First-principles data

When Se incorporated on the Cl sublattice (site 2 of 4) in ordered Ga0.5Al0.5Cl2 (P21/c, monoclinic) (1-in-16 replacement) is calculated with DFT-LDA, the net magnetic moment of the simulation cell (spin only) is 1 μB and the maximum spin magnetic moment on a single atom is 0.287 μB.
When Ge4 K2 Rb5 Sr1 Zn4 (Cm, monoclinic) (far configuration) is calculated with r²SCAN+rVV10 (remark: doubtful), the net magnetic moment of the simulation cell (spin only) is 0.000 μB.
When Sn incorporated on the Ni sublattice in Ni2GeO4 (nickel germanate) (Fd-3m, cubic) (6.25% Sn substitution) is calculated with GGA-PBEsol, the net magnetic moment of the simulation cell (spin only) is 28.07 μB and the maximum spin magnetic moment on a single atom is 1.529 μB.
When the neutral At self-interstitial in At1 Ba1 H2 (Cm, monoclinic) (simulation box of 32 atoms) is calculated with GGA-PBEsol (remark: doubtful: the cell, or its vacuum, may be too small for this result), the net magnetic moment of the simulation cell (spin only) is 0.321 μB and the maximum spin magnetic moment on a single atom is 0.084 μB.
We ran r²SCAN on Zn incorporated on the Au sublattice (site 2 of 2) in Au1 O3 Sc1 (Cmmm, orthorhombic) (1-in-6 replacement) and found that its net magnetic moment of the simulation cell (spin only) is 1 μB and its maximum spin magnetic moment on a single atom is 0.183 μB.
When neutral Re on the Mo site in Mo2 Re1 Te8 V1 (Imm2, orthorhombic) (simulation box of 24 atoms) is calculated with r²SCAN (remark: doubtful), the net magnetic moment of the simulation cell (spin only) is 0.250 μB and the maximum spin magnetic moment on a single atom is 1.106 μB.
When neutral As on the Ni site in As2 Ni2 O8 Sr1 (R-3, rhombohedral) (simulation box of 52 atoms) is calculated with r²SCAN+rVV10, the net magnetic moment of the simulation cell (spin only) is 13 μB and the maximum spin magnetic moment on a single atom is 1.653 μB.
We ran DFT-LDA on Nb incorporated on the Si sublattice in wadsleyite-type zinc silicate (1-in-4 replacement) (remark: doubtful: the moment doesn't fit the electron count, so bands are partly filled on this k-mesh) and found that its net magnetic moment of the simulation cell (spin only) is 0.774 μB and its maximum spin magnetic moment on a single atom is 0.477 μB.
When Sb incorporated on the Se sublattice (site 2 of 2) in S1 Se2 Te3 Zn6 (Cm, monoclinic) (1-in-4 replacement) is calculated with GGA-PBEsol (remark: doubtful: it relaxed to a cell whose proportions differ from the given one's by over 8%), the net magnetic moment of the simulation cell (spin only) is 0.333 μB and the maximum spin magnetic moment on a single atom is 0.076 μB.
When Pd incorporated on the Zn sublattice in sphalerite (zinc sulfide) (1-in-16 replacement) is calculated with r²SCAN, the net magnetic moment of the simulation cell (spin only) is 2 μB and the maximum spin magnetic moment on a single atom is 0.874 μB.
We ran r²SCAN+rVV10 on a neutral vacancy on the W sublattice (next to 3 S and 3 Se) in ordered W0.4Mo0.6S1.2Se0.8 (Cm, monoclinic) (simulation box of 30 atoms) (remark: doubtful: the moment doesn't fit the electron count, so bands are partly filled on this k-mesh) and found that its net magnetic moment of the simulation cell (spin only) is 0.667 μB and its maximum spin magnetic moment on a single atom is 0.192 μB.
We ran r²SCAN on a neutral vacancy on the Sb sublattice (site 1 of 3) in ordered In0.5Al0.5P0.25Sb0.75 (Pm, monoclinic) (simulation box of 32 atoms) (remark: doubtful) and found that its net magnetic moment of the simulation cell (spin only) is 0.333 μB and its maximum spin magnetic moment on a single atom is 0.036 μB.